At the r²SCAN+rVV10 level, a pseudomorphic Pt film on Hf(0001) (remark: this method missed its lab check on wetting; the slab's magnetism may be an artefact) shows an energy per atom to add monolayer 1 from the unstrained bulk metal (negative if it wets) of -1.33 eV, an energy per atom to add monolayer 2 from the unstrained bulk metal of 1.03 eV, an energy per atom to add monolayer 3 from the unstrained bulk metal of 0.49 eV, a change in surface energy from the first monolayer, against the bulk metal of -2.43 J/m², a binding energy per atom of the first monolayer against free atoms (positive if bound) of 7.44 eV and an energy per atom to bury the first monolayer under the substrate's top layer of 0.17 eV. At the RPBE level, Cu grown pseudomorphically on the clean (100) surface of cubic TaN (remark: the same calculation in r2SCAN+rVV10 missed its lab check on wetting; depends on the slab's thickness, as the crystal is unstable; includes a change of the substrate itself; a soft, vacancy-free slab, unlike the real crystal; the slab's layers can slide, which moves energies by 0.2 eV) shows an energy per atom to add monolayer 1 from the unstrained bulk metal (negative if it wets) of 0.66 eV, a change in surface energy from the first monolayer, against the bulk metal of 1.09 J/m² and a binding energy per atom of the first monolayer against free atoms (positive if bound) of 2.38 eV. According to PBEsol, a pseudomorphic Os film on Fe(100) (remark: the same calculation in r2SCAN+rVV10 missed its lab check on wetting) has an energy per atom to add monolayer 1 from the unstrained bulk metal (negative if it wets) of 0.58 eV, an energy per atom to add monolayer 2 from the unstrained bulk metal of 0.37 eV, an energy per atom to add monolayer 3 from the unstrained bulk metal of 0.16 eV, a change in surface energy from the first monolayer, against the bulk metal of 1.19 J/m², a binding energy per atom of the first monolayer against free atoms (positive if bound) of 8.88 eV and an energy per atom to bury the first monolayer under the substrate's top layer of -0.21 eV. According to PBEsol, pseudomorphic W on Ir(100) (remark: the same calculation in r2SCAN+rVV10 missed its lab check on wetting) has an energy per atom to add monolayer 1 from the unstrained bulk metal (negative if it wets) of 0.24 eV, an energy per atom to add monolayer 2 from the unstrained bulk metal of 0.06 eV, an energy per atom to add monolayer 3 from the unstrained bulk metal of 0.49 eV, a change in surface energy from the first monolayer, against the bulk metal of 0.52 J/m², a binding energy per atom of the first monolayer against free atoms (positive if bound) of 8.91 eV and an energy per atom to bury the first monolayer under the substrate's top layer of -1.06 eV. According to RPBE, pseudomorphic Ni on the bare W-face of WC(0001) (remark: the same calculation in r2SCAN+rVV10 missed its lab check on wetting) has an energy per atom to add monolayer 1 from the unstrained bulk metal (negative if it wets) of -0.33 eV, an energy per atom to add monolayer 2 from the unstrained bulk metal of 0.36 eV, an energy per atom to add monolayer 3 from the unstrained bulk metal of 0.38 eV, a change in surface energy from the first monolayer, against the bulk metal of -0.73 J/m² and a binding energy per atom of the first monolayer against free atoms (positive if bound) of 4.47 eV. At the rev-vdW-DF2 level, pseudomorphic Mo on Zn(0001) (remark: the same calculation in r2SCAN+rVV10 missed its lab check on wetting) shows an energy per atom to add monolayer 1 from the unstrained bulk metal (negative if it wets) of 1.39 eV, a change in surface energy from the first monolayer, against the bulk metal of 3.72 J/m², a binding energy per atom of the first monolayer against free atoms (positive if bound) of 5.37 eV and an energy per atom to bury the first monolayer under the substrate's top layer of -0.57 eV. At the RPBE level, a pseudomorphic Ag film on Ir(100) (remark: the same calculation in r2SCAN+rVV10 missed its lab check on wetting) shows an energy per atom to add monolayer 1 from the unstrained bulk metal (negative if it wets) of -0.45 eV, an energy per atom to add monolayer 2 from the unstrained bulk metal of 0.03 eV, an energy per atom to add monolayer 3 from the unstrained bulk metal of 0.07 eV, a change in surface energy from the first monolayer, against the bulk metal of -0.95 J/m², a binding energy per atom of the first monolayer against free atoms (positive if bound) of 2.47 eV and an energy per atom to bury the first monolayer under the substrate's top layer of 1.57 eV. According to rev-vdW-DF2, pseudomorphic Pd on Cu(111) (remark: the same calculation in r2SCAN+rVV10 missed its lab check on wetting) has an energy per atom to add monolayer 1 from the unstrained bulk metal (negative if it wets) of -0.03 eV, an energy per atom to add monolayer 2 from the unstrained bulk metal of 0.34 eV, an energy per atom to add monolayer 3 from the unstrained bulk metal of 0.22 eV, a change in surface energy from the first monolayer, against the bulk metal of -0.08 J/m², a binding energy per atom of the first monolayer against free atoms (positive if bound) of 4.05 eV and an energy per atom to bury the first monolayer under the substrate's top layer of 0.07 eV. At the rev-vdW-DF2 level, pseudomorphic Ta on bare θ-TaN(0001), ending in Ta (remark: the same calculation in r2SCAN+rVV10 missed its lab check on wetting) shows an energy per atom to add monolayer 1 from the unstrained bulk metal (negative if it wets) of -0.17 eV, an energy per atom to add monolayer 2 from the unstrained bulk metal of 0.10 eV, an energy per atom to add monolayer 3 from the unstrained bulk metal of 0.11 eV, a change in surface energy from the first monolayer, against the bulk metal of -0.37 J/m² and a binding energy per atom of the first monolayer against free atoms (positive if bound) of 8.43 eV. At the r²SCAN+rVV10 level, a pseudomorphic Os film on Rh(100) (remark: this method missed its lab check on wetting) shows an energy per atom to add monolayer 1 from the unstrained bulk metal (negative if it wets) of 0.82 eV, an energy per atom to add monolayer 2 from the unstrained bulk metal of 0.05 eV, an energy per atom to add monolayer 3 from the unstrained bulk metal of 0.21 eV, a change in surface energy from the first monolayer, against the bulk metal of 1.84 J/m², a binding energy per atom of the first monolayer against free atoms (positive if bound) of 7.74 eV and an energy per atom to bury the first monolayer under the substrate's top layer of -0.84 eV. At the PBEsol level, pseudomorphic Ti on single-layer WSe2 (remark: the same calculation in r2SCAN+rVV10 missed its lab check on wetting) shows an energy per atom to add monolayer 1 from the unstrained bulk metal (negative if it wets) of 1.54 eV, an energy per atom to add monolayer 2 from the unstrained bulk metal of -0.03 eV, an energy per atom to add monolayer 3 from the unstrained bulk metal of 0.31 eV, a change in surface energy from the first monolayer, against the bulk metal of 2.67 J/m² and a binding energy per atom of the first monolayer against free atoms (positive if bound) of 4.28 eV. At the PBEsol level, a pseudomorphic Ru film on Au(110) (remark: the same calculation in r2SCAN+rVV10 missed its lab check on wetting) shows an energy per atom to add monolayer 1 from the unstrained bulk metal (negative if it wets) of 2.22 eV, an energy per atom to add monolayer 2 from the unstrained bulk metal of 0.38 eV, a change in surface energy from the first monolayer, against the bulk metal of 3.01 J/m², a binding energy per atom of the first monolayer against free atoms (positive if bound) of 5.55 eV and an energy per atom to bury the first monolayer under the substrate's top layer of -0.60 eV. According to RPBE, a pseudomorphic Cu film on Fe(100) (remark: the same calculation in r2SCAN+rVV10 missed its lab check on wetting) has an energy per atom to add monolayer 1 from the unstrained bulk metal (negative if it wets) of -0.15 eV, an energy per atom to add monolayer 2 from the unstrained bulk metal of 0.02 eV, an energy per atom to add monolayer 3 from the unstrained bulk metal of 0.03 eV, a change in surface energy from the first monolayer, against the bulk metal of -0.30 J/m², a binding energy per atom of the first monolayer against free atoms (positive if bound) of 3.19 eV and an energy per atom to bury the first monolayer under the substrate's top layer of 0.76 eV. At the PBEsol level, a pseudomorphic Mo film on Fe(100) (remark: the same calculation in r2SCAN+rVV10 missed its lab check on wetting) shows an energy per atom to add monolayer 1 from the unstrained bulk metal (negative if it wets) of 0.27 eV, a change in surface energy from the first monolayer, against the bulk metal of 0.55 J/m², a binding energy per atom of the first monolayer against free atoms (positive if bound) of 6.85 eV and an energy per atom to bury the first monolayer under the substrate's top layer of 0.14 eV. According to r²SCAN+rVV10, pseudomorphic V on Pt(100) (remark: this method missed its lab check on wetting) has an energy per atom to add monolayer 1 from the unstrained bulk metal (negative if it wets) of -0.56 eV, an energy per atom to add monolayer 2 from the unstrained bulk metal of -0.04 eV, an energy per atom to add monolayer 3 from the unstrained bulk metal of 0.19 eV, a change in surface energy from the first monolayer, against the bulk metal of -1.16 J/m² and a binding energy per atom of the first monolayer against free atoms (positive if bound) of 5.47 eV. According to PBEsol, pseudomorphic Nb on single-layer WS2 (remark: the same calculation in r2SCAN+rVV10 missed its lab check on wetting) has an energy per atom to add monolayer 1 from the unstrained bulk metal (negative if it wets) of 1.80 eV, an energy per atom to add monolayer 2 from the unstrained bulk metal of -0.02 eV, an energy per atom to add monolayer 3 from the unstrained bulk metal of 0.00 eV and a change in surface energy from the first monolayer, against the bulk metal of 3.36 J/m². At the r²SCAN+rVV10 level, a pseudomorphic Os film on Re(0001) (remark: this method missed its lab check on wetting) shows an energy per atom to add monolayer 1 from the unstrained bulk metal (negative if it wets) of -0.16 eV, an energy per atom to add monolayer 2 from the unstrained bulk metal of 0.26 eV, an energy per atom to add monolayer 3 from the unstrained bulk metal of -0.01 eV, a change in surface energy from the first monolayer, against the bulk metal of -0.39 J/m², a binding energy per atom of the first monolayer against free atoms (positive if bound) of 8.72 eV and an energy per atom to bury the first monolayer under the substrate's top layer of 0.10 eV. According to rev-vdW-DF2, a pseudomorphic Mo film on Rh(111) (remark: the same calculation in r2SCAN+rVV10 missed its lab check on wetting) has an energy per atom to add monolayer 1 from the unstrained bulk metal (negative if it wets) of 0.17 eV, an energy per atom to add monolayer 2 from the unstrained bulk metal of 0.31 eV, an energy per atom to add monolayer 3 from the unstrained bulk metal of 0.38 eV, a change in surface energy from the first monolayer, against the bulk metal of 0.44 J/m², a binding energy per atom of the first monolayer against free atoms (positive if bound) of 6.59 eV and an energy per atom to bury the first monolayer under the substrate's top layer of -0.82 eV. At the PBEsol level, pseudomorphic Rh on the bare W-face of WC(0001) (remark: the same calculation in r2SCAN+rVV10 missed its lab check on wetting) shows an energy per atom to add monolayer 1 from the unstrained bulk metal (negative if it wets) of -0.93 eV, an energy per atom to add monolayer 2 from the unstrained bulk metal of 0.65 eV, an energy per atom to add monolayer 3 from the unstrained bulk metal of 0.25 eV, a change in surface energy from the first monolayer, against the bulk metal of -2.03 J/m² and a binding energy per atom of the first monolayer against free atoms (positive if bound) of 7.60 eV. At the rev-vdW-DF2 level, pseudomorphic Mo on Pd(100) (remark: the same calculation in r2SCAN+rVV10 missed its lab check on wetting) shows an energy per atom to add monolayer 1 from the unstrained bulk metal (negative if it wets) of 0.75 eV, an energy per atom to add monolayer 2 from the unstrained bulk metal of -0.06 eV, an energy per atom to add monolayer 3 from the unstrained bulk metal of 0.48 eV, a change in surface energy from the first monolayer, against the bulk metal of 1.58 J/m², a binding energy per atom of the first monolayer against free atoms (positive if bound) of 6.01 eV and an energy per atom to bury the first monolayer under the substrate's top layer of -1.26 eV. At the rev-vdW-DF2 level, a pseudomorphic Ta film on Au(111) (remark: the same calculation in r2SCAN+rVV10 missed its lab check on wetting) shows an energy per atom to add monolayer 1 from the unstrained bulk metal (negative if it wets) of 0.91 eV, an energy per atom to add monolayer 2 from the unstrained bulk metal of -0.17 eV, an energy per atom to add monolayer 3 from the unstrained bulk metal of 0.11 eV, a change in surface energy from the first monolayer, against the bulk metal of 1.96 J/m², a binding energy per atom of the first monolayer against free atoms (positive if bound) of 7.35 eV and an energy per atom to bury the first monolayer under the substrate's top layer of -0.94 eV. According to PBEsol, a pseudomorphically strained Cu thin film on an adsorbate-free MgO(100) substrate (remark: the same calculation in r2SCAN+rVV10 missed its lab check on wetting) has an energy per atom to add monolayer 1 from the unstrained bulk metal (negative if it wets) of 1.77 eV, an energy per atom to add monolayer 2 from the unstrained bulk metal of -0.35 eV, an energy per atom to add monolayer 3 from the unstrained bulk metal of 0.18 eV, a change in surface energy from the first monolayer, against the bulk metal of 3.22 J/m² and a binding energy per atom of the first monolayer against free atoms (positive if bound) of 2.31 eV. According to RPBE, pseudomorphic W on Pd(100) (remark: the same calculation in r2SCAN+rVV10 missed its lab check on wetting; the program warned about an electronic state; the slab's magnetism may be an artefact) has an energy per atom to add monolayer 1 from the unstrained bulk metal (negative if it wets) of 1.22 eV, an energy per atom to add monolayer 2 from the unstrained bulk metal of 0.01 eV, an energy per atom to add monolayer 3 from the unstrained bulk metal of 0.49 eV, a change in surface energy from the first monolayer, against the bulk metal of 2.47 J/m², a binding energy per atom of the first monolayer against free atoms (positive if bound) of 6.44 eV and an energy per atom to bury the first monolayer under the substrate's top layer of -1.54 eV. At the rev-vdW-DF2 level, pseudomorphic Co on Cu(111) (remark: the same calculation in r2SCAN+rVV10 missed its lab check on wetting) shows an energy per atom to add monolayer 1 from the unstrained bulk metal (negative if it wets) of 0.57 eV, an energy per atom to add monolayer 2 from the unstrained bulk metal of -0.14 eV, an energy per atom to add monolayer 3 from the unstrained bulk metal of 0.13 eV, a change in surface energy from the first monolayer, against the bulk metal of 1.61 J/m², a binding energy per atom of the first monolayer against free atoms (positive if bound) of 4.60 eV and an energy per atom to bury the first monolayer under the substrate's top layer of -0.20 eV.